formula	system	method	remark	d_TS(Si–Ge) of the bond formed in the reaction [Å]	d_TS(Cl–Si) of the bond formed in the reaction [Å]	Si–Cl separation at the saddle point for the bond that breaks [Å]	lower bound on ν_imag of the transition state [cm^-1]	ZPE(TS) − ZPE(separated reactants) [eV]
clean Si₀.₅Ge₀.₅(100)-p(2×2) with buckled dimers	reaction SiHCl3 → SiHCl2* + Cl*, 1.22 nm² supercell	r2SCAN+rVV10	one random arrangement of the alloy	2.96	2.40	2.18	80	0.00